Computed values

We ran optB88-vdW//r2SCAN+rVV10 on the reaction Ru(tmm)(CO)3 → Ru(tmm)(CO)2* + CO (Ru(tmm)(CO)3 = tricarbonyl(trimethylenemethane)ruthenium) at a full inhibitor layer of butyltrihydroxysilane (bound by Si(nBu)(OH)3 + H* → SiC4H11O2* + H2O; 2.8 per nm²), less one molecule per cell, on amorphous SiO2 with 4.1×10¹⁴ OH/cm² (1.45 nm² periodic slab model) (remark: not checked against measurements; one patch of a glass that a learned potential made; the slab has a lower form) and found that its transition-state energy relative to the separated reactants is 0.81 eV, its transition-state energy relative to the adsorbed state is 1.72 eV, its shift of the transition-state energy by the inhibitor, inhibited less uninhibited surface, each at its best site is 0.10 eV, its energy of the adsorbed products relative to the separated reactants is 0.76 eV and its ΔE_rxn (separated reactants → separated products) is 0.97 eV. We ran optB88-vdW//r2SCAN+rVV10 on the reaction Mo(NMe2)4 → Mo(NMe2)3* + NMe2* (Mo(NMe2)4 = tetrakis(dimethylamido)molybdenum) at a full inhibitor layer of aniline (bound by aniline → C6H6N* + ½ H2; 2.0 per nm²) on bare W(110) (1.48 nm² cell) (remark: not checked against measurements; its electronic state is in doubt) and found that its transition-state energy relative to the separated reactants is 1.10 eV, its transition-state energy relative to the adsorbed state is 2.17 eV and its shift of the transition-state energy by the inhibitor, inhibited less uninhibited surface, each at its best site is 5.26 eV.